Calculated properties

r2SCAN+D3(BJ) predicts that Cd3 Hg5 O8 (space group P1, triclinic) (pressure: 4 GPa) has a lattice parameter along the a axis of 6.010 Å, a lattice parameter b of 6.041 Å, a unit cell dimension c of 6.688 Å, a crystal density of 10.87 g/cm³, an average nearest-neighbor distance of 2.124 Å and a shortest center-to-vertex distance in the Cd coordination polyhedron of 2.267 Å.

GLLB-SC gives Ba4 Br10 Pb1 (space group I4/m, tetragonal) an average electron effective mass of 1.61 m_e.

r2SCAN meta-GGA predicts that O11 Sr1 Ta4 (space group P6_322, hexagonal) (uniaxially strained by +2% along [1-100], zero transverse strain) has an average electron effective mass of 1.94 m_e.

DFT-LDA gives Rh2 Sc1 Te2 Y1 (space group P-4m2, tetragonal) a hole effective mass m_h* harmonically averaged over directions of 0.199 m_e.